DFT results

- 3R-copper(I) ferrite: PBE+U highest Γ-point phonon frequency including LO-TO splitting 639 1/cm
- calomel (mercury monochloride): DFT (PBE) highest Γ-point phonon frequency including LO-TO splitting 284 1/cm